At the MACE-MPA-0 (machine-learned potential) level, cubic ordered Hf0.75Ti0.25C (Pm-3m, no. 221) shows a cell volume per atom of 12.1 A^3/atom.
At the PBE+D3(BJ) level, orthorhombic KHg3O2 (Pmma, no. 51) shows a cell volume per atom of 26.5 A^3/atom.
According to GGA-PBEsol, W3GeSi5 (Fmm2) (+4.5% biaxial strain in the (001) plane) has an E_strain of 79.59 meV per atom and an average in-plane stress (tensile positive) of 19.10 GPa.
According to GGA-PBEsol, β-tridymite silicon dioxide (+2% biaxial strain in the (0001) plane) has an average electron effective mass of 0.57 m_e. Experimentally, SiO2 (amorphous) has an electron mass of 0.5 m_e (film, tunnelling effective mass, thermally grown thin oxide, Fowler-Nordheim tunnelling).
At the SevenNet-0 (machine-learned potential) level, WTi2VO8 (Pmmm) (remark: doubtful: it relaxed to a cell whose proportions differ from the given one's by over 8%; without LO-TO splitting) shows a highest Γ-point phonon frequency of 746 cm⁻¹.
At the GGA-PBEsol level, bcc elemental iron (Im-3m, no. 229) shows a bulk elastic modulus of 228 GPa. When it is measured, the bulk modulus is 160 GPa (approximate value).
At the WC level, orthorhombic ZrGe3O8 (C222, no. 21) (remark: doubtful: it includes the strain energy of another functional's geometry) shows a ΔEf of -2.02 eV atom⁻¹.
At the GGA-PBE level, MnP-type palladium monogermanide (Pnma, no. 62) (-2.25% uniaxial strain along [001]) shows a longest Ge bond length in the first coordination shell of 3.009 angstrom and an average transverse strain of 0.939 %.